{"formula": "rhombohedral MgTi2C", "sg": "R-3m, no. 166", "xc": "DFT (PBEsol)", "E_form [eV atom⁻¹]": -0.53}
{"formula": "NiAs-type aluminium phosphide", "sg": "P63/mmc, no. 194", "xc": "r2SCAN meta-GGA", "E_form [eV atom⁻¹]": -0.44, "experiment": "AlP (zincblende, F-43m): formation enthalpy -164.4 kJ/mol (298.15 K)"}
{"formula": "orthorhombic MgScPt", "sg": "Pnma, no. 62", "xc": "HSE06 hybrid DFT", "remark": "doubtful: it includes the strain energy of another functional's geometry", "E_form [eV atom⁻¹]": -1.00}
{"formula": "zinc silicate-II", "xc": "DFT-LDA", "remark": "doubtful: it includes the strain energy of another functional's geometry", "E_form [eV atom⁻¹]": -2.29, "experiment": "Zn2SiO4 (willemite, R-3): formation enthalpy -379.8 kcal/mol (298 K)"}
{"formula": "HfV2Mo3Si3", "sg": "Amm2", "xc": "BEEF-vdW", "E_form [eV atom⁻¹]": -0.43}
{"formula": "rhombohedral InBiSe2", "sg": "R3m, no. 160", "xc": "r2SCAN meta-GGA", "E_form [eV atom⁻¹]": -0.41}
{"formula": "Mg4Hg4SeSTe6", "sg": "Cm", "xc": "r2SCAN-L", "remark": "doubtful: it includes the strain energy of another functional's geometry", "E_form [eV atom⁻¹]": -0.58}
{"formula": "monoclinic lanthanum tantalate (LaTaO4)", "sg": "P2/c, no. 13", "xc": "DFT (PBEsol)", "E_form [eV atom⁻¹]": -3.34}
{"formula": "MoAlN2", "sg": "P3m1", "xc": "DFT (PBEsol)", "E_form [eV atom⁻¹]": -0.70}
{"formula": "triclinic Cs3RbHg4", "sg": "P1, no. 1", "xc": "DFT (PBEsol)", "E_form [eV atom⁻¹]": -0.22}
{"formula": "WMo3Ru4", "sg": "P-6m2", "xc": "AM05", "remark": "doubtful: it includes the strain energy of another functional's geometry", "E_form [eV atom⁻¹]": 0.09}
{"formula": "monoclinic SrLiBiTe3", "sg": "P21/m, no. 11", "xc": "SOGGA", "E_form [eV atom⁻¹]": -0.85}
{"formula": "rhombohedral Si4C3Sn", "sg": "R3m, no. 160", "xc": "PET-OMat-S (machine-learned potential)", "E_form [eV atom⁻¹]": 0.33}
{"formula": "1T-hafnium diselenide", "sg": "P-3m1, no. 164", "xc": "r2SCAN meta-GGA", "remark": "doubtful: it includes the strain energy of another functional's geometry", "E_form [eV atom⁻¹]": -1.56}
{"formula": "monoclinic NbSn2S4Se2", "sg": "C2/m, no. 12", "case": "freestanding sheet, 1 layer", "xc": "SevenNet-0 (machine-learned potential)", "remark": "doubtful: it includes the strain energy of another functional's geometry", "E_form [eV atom⁻¹]": -0.55}
{"formula": "CoNiAgSb4", "sg": "C2/m", "xc": "DFT (PBEsol)", "E_form [eV atom⁻¹]": -0.07}